DFT results

4-layer WS2 with AbA CaC AcA CbC stacking, site order: bottom to top, uppercase = anion
functional: rev-vdW-DF2
remark: not checked against measurements; this method probably binds layers somewhat too strongly
interlayer binding energy per interface: 22.61 meV Å⁻²

F adatom on Ni(100)
functional: transition-state theory on r²SCAN+rVV10 with RPBE's prefactor
remark: this method missed its lab check on barriers; only a scale, as the barrier is under 3 kT
site-to-site jump frequency per path along the easiest direction at 25 °C: 1.1e+12 s⁻¹
site-to-site jump frequency per path along the easiest direction at 100 °C: 1.5e+12 s⁻¹
site-to-site jump frequency per path along the easiest direction at 250 °C: 2.2e+12 s⁻¹
site-to-site jump frequency per path along the easiest direction at 400 °C: 2.7e+12 s⁻¹

hexagonal BN, C–Mg defect pair (C_B–Mg_B), at the measured lattice, charge +1, spin 1/2, about C1 symmetry, nucleus: C with 3 N at 1.31 to 1.40 Å, part of the defect, 4.02 Å from the atom with the most spin
functional: DD-PBE0 on HSE06 geometries
¹³C Fermi contact term a: 0.02 MHz
dipolar part of the ¹³C hyperfine interaction, (A∥ − A_iso)/2: -0.48 MHz
net spin within the atom's Voronoi cell: -0.001 electrons

one oxygen atom introduced into the amorphous Ta50Si20N30 structure, cell average, θ = 1/2 at the most stable site, in equilibrium with ideal-gas triplet O2
functional: RPBE on rescaled r²SCAN geometries
remark: not checked against measurements; a most stable site has a host atom moved to another place, and a lower one may have been missed; the glass itself settled at a site, which makes this unsure; a site's energy may be too low, if the glass itself settled; a learned potential made the glass
decimal logarithm of the gas-phase pressure in bar at 25 °C: -92.9
decimal logarithm of the gas-phase pressure in bar at 100 °C: -72.3
decimal logarithm of the gas-phase pressure in bar at 400 °C: -35.9